First-principles data

[r2SCAN+rVV10] monoclinic BaAgN (C2/m, monoclinic): N(EF) = 0.47 per eV per atom
[r2SCAN] hexagonal HfMn6Sn6 (P6/mmm, hexagonal): N(EF) = 0.77 per eV per atom
[r2SCAN] rhombohedral Pd3PtAl4 (R3, rhombohedral): N(EF) = 0.23 per eV per atom
[r2SCAN] hexagonal Sc3Ru3Ge2B (P-62m, hexagonal): N(EF) = 0.29 per eV per atom
[r2SCAN] monoclinic Sc6PTe3Se2 (C2/m, monoclinic): N(EF) = 0.52 per eV per atom
[r2SCAN] tetragonal TiPd2Al3 (P4/mmm, tetragonal): N(EF) = 0.38 per eV per atom
[r2SCAN+rVV10] tetragonal Ba2Pd3InSb4 (P-4m2, tetragonal): N(EF) = 0.38 per eV per atom
[r2SCAN] monoclinic Cu5Au2Zn2 (C2, monoclinic): N(EF) = 0.26 per eV per atom
[r2SCAN+rVV10] Ho2YbSe4 (Pnma): N(EF) = 0.36 per eV per atom
[r2SCAN] hexagonal Ca3RuGa3Ge2 (P-62m, hexagonal): N(EF) = 0.61 per eV per atom
[r2SCAN] orthorhombic La4PtSn8 (Pmm2, orthorhombic): N(EF) = 0.36 per eV per atom
[r2SCAN] orthorhombic LaFe2Al8 (Pbam, orthorhombic): N(EF) = 0.25 per eV per atom
[r2SCAN+rVV10] monoclinic La6SbAs3S2 (C2/m, monoclinic): N(EF) = 0.32 per eV per atom
[r2SCAN] tetragonal UPd2Si2 (I4/mmm, tetragonal): N(EF) = 0.66 per eV per atom
[r2SCAN] orthorhombic CaRhPtAl5 (Imm2, orthorhombic): N(EF) = 0.41 per eV per atom
[r2SCAN] LuNi4B (P6/mmm): N(EF) = 0.39 per eV per atom